Q: What does r2SCAN give for an O atom (bonded to 2 In and 2 Ga; 2.70 Å from the defect) at interstitial H (charge -1; as H on metal; nearest metals Ga at 1.6 Å, Ga at 2.9 Å, In at 2.9 Å, In at 3.0 Å and Ga at 3.2 Å) in amorphous InGaO_x (In/Ga = 3/1) (remark: such values missed their lab check; a learned potential made the glass; usually not the lowest form at this charge)?
A: The C_Q (e²qQ/h) of ¹⁷O is -2.91 MHz and the asymmetry parameter of the nuclear quadrupole interaction is 0.76.

Q: What does HSE06 give for a Co<sub>i</sub> center in alpha-Al<sub>2</sub>O<sub>3</sub> (R-3c) (charge 0, spin 1/2, about C1 symmetry, nucleus: O with 4 Al at 1.89 to 2.00 Å and 1 Co at 2.24 Å, 2.24 Å from the atom with the most spin) (remark: this charge is never the stable one)?
A: The ¹⁷O isotropic hyperfine coupling constant is -31.9 MHz, the anisotropic part b of the ¹⁷O hyperfine interaction (A∥ = a<sub>iso</sub> + 2b) is -4.39 MHz, the quadrupolar coupling constant χ of oxygen-17 is 2.04 MHz, the nuclear quadrupole coupling asymmetry η is 0.30, the spin density integrated over the atom's Voronoi cell is 0.022 electrons and the spin-up minus spin-down s occupation in the atom's PAW sphere is 0.003 electrons.